DFT results

| Formula | System | Functional | Remark | Result |
|---|---|---|---|---|
| gas-phase ligand exchange NiCp2 + AlCl3 → NiCpCl + AlCpCl2 | - | PW6B95-D3(BJ)//ωB97X-D3(BJ) | not checked against measurements | relative enthalpy of the triplet transition state for step 1 of 2 at 298 K (separated reactants = 0) -31.5 kJ/mol |
| gas-phase ligand exchange Cu(iPr-amd) + BH3 → CuH + BH2N(C(CH3)(NCH(CH3)2))(CH(CH3)2) | iPr-amd: N,N'-diisopropylacetamidinate | PBE0-D3(BJ)//ωB97X-D3(BJ) | not checked against measurements | relative enthalpy ΔH of the singlet TS in step 2 of 2 at 298 K (separated reactants as zero) -233.2 kJ/mol |
| the gas-phase oxidative addition IrCl3 + SiH4 → IrH(SiH3)Cl3 | - | ωB97M-V//ωB97X-D3(BJ) | this method missed its lab check on activation energies; spin-contaminated; a lower saddle may exist; strong spin-orbit coupling is left out | relative enthalpy ΔH of the singlet TS in step 1 of 2 at 298 K (separated reactants as zero) 26.0 kJ/mol |
| NbCl5 + N2H4 → Nb(NH2NH)Cl4 + HCl (gas-phase protonolysis) | - | ωB97M-V//ωB97X-D3(BJ) | this method missed its lab check on activation energies | relative enthalpy ΔH of the singlet TS in step 1 of 2 at 298 K (separated reactants as zero) -21.6 kJ/mol |
| gas-phase ligand exchange between MoF6 and BCl3 to form MoClF5 and BCl2F | - | PW6B95-D3(BJ)//ωB97X-D3(BJ) | not checked against measurements | relative enthalpy ΔH of the singlet TS in step 2 of 2 at 298 K (separated reactants as zero) 33.6 kJ/mol |
| the gas-phase protolysis Pt(MeCp)(CH3)3 + HCOOH → Pt(HCOO)(MeCp)(CH3)2 + CH4 | - | ωB97M-V//ωB97X-D3(BJ) | this method missed its lab check on activation energies | relative enthalpy ΔH of the singlet TS in step 2 of 2 at 298 K (separated reactants as zero) 133.2 kJ/mol |
| the gas-phase insertion SiH4 + SiH2 → Si2H6 | - | ωB97M-V//ωB97X-D3(BJ) | this method missed its lab check on activation energies; part of the path wasn't followed, so the barrier may be higher | singlet TS enthalpy at 298 K with respect to the isolated reactants -34.7 kJ/mol |
| gas-phase oxidative addition MoCp(CO)(NO) + H2 → MoH2Cp(CO)(NO) | - | ωB97M-V//ωB97X-D3(BJ) (ωB97X-V for some structures) | this method missed its lab check on activation energies | transition-state enthalpy at 298 K (relative to the separated reactants, quintet path, step 2 of 2) 160.7 kJ/mol |